[rev-vdW-DF2] bare Ag(111) surface, ordered monolayer of the carboxylic acid C7H6O2 (R-COOH → RCOO* + ½ H2, R = phenyl), 3.97 molecules per square nanometre, with 2 in the computational cell: average number of bonds anchoring the adsorbate to the surface = 2.5 per molecule, avg. bond length, adsorbate O to substrate Ag = 2.31 angstrom